{"formula": "orthorhombic NbSiC2", "sg": "Pmn2_1, orthorhombic", "case": "(100) surface, 7.9 Å film", "xc": "DFT-PBEsol", "calculated band gap [eV]": 0.00}
{"formula": "monoclinic americium(II) iodide (AmI2)", "sg": "P2_1/c, monoclinic", "case": "(001) surface, 15.2 Å film", "xc": "hybrid DFT (HSE06)", "calculated band gap [eV]": 2.28}